DFT results

Ta₂N [P-31m], calcium diffusing by the vacancy mechanism, Ta-substitutional, in a pair with V_Ta, rich limits at Δμ_i = 0 or zero vacancy formation energy, whichever is reached first, without other compounds; optB86b-vdW on r2SCAN geometries (remark: the same calculation in r2SCAN missed its lab check; diffusion in real samples may be far faster); activation energy of diffusion with equilibrium vacancies, Ta-rich 6.22 eV; activation energy of diffusion with equilibrium vacancies, N-rich 4.68 eV
InP, Sn(In)-Hᵢ pair, charge 0, atom: P with 1 H at 1.44 Å, 3 In at 2.55 Å and 1 Sn at 3.11 Å, 1.4 Å from the defect; PBEsol ΔSCF on r2SCAN geometries (remark: such values missed their lab check, which had only other elements; one k-point can split like atoms by about 0.3 eV); P 2p core-level shift relative to the perfect crystal 0.21 eV
elementary step HCOOH* → HCO* + OH* over Ir(111) at an (EtCp) precoverage of 1.9 per nm², surface cell area 1.61 nm²; RPBE//rev-vdW-DF2 (remark: not checked against measurements); reaction energy E_rxn, non-interacting separate adsorbates 0.68 eV
pristine m-HfO₂(-111) surface, band of the antisymmetric N-C stretch of CH3 bonded to N (mixed with the rock of CH3 bonded to N; the lower in wavenumber of 2 such; one mode per cell) at the reacting site after the step SiMe2(NMe2)2 → SiMe2(NMe2)* + NMe2*, cell area 1.3 nm²; DFT (PBEsol) (remark: such values missed their lab check in r2SCAN+rVV10; the product may have lower forms); ν̃_harm 1025 cm^-1